Calculated properties

Formula, Space group, Functional, Remark, Energy relative to the composition-weighted average of Sr4Bi2S and Ba4Bi2S in their I4/mmm forms [meV/atom]
Bi2Sr3BaS, "I4mm, no. 107", r2SCAN, doubtful: the cell and its end members may not have kept one structure, -39.79